{"formula": "Lu2PdO4", "sg": "Cmce", "xc": "GW (G₀W₀@r2SCAN)", "theoretical energy band gap [eV]": 1.98}
{"formula": "SrAg2BiSb", "sg": "P4/nmm", "xc": "r2SCAN+rVV10", "shear modulus G [GPa]": 19, "E [GPa]": 52}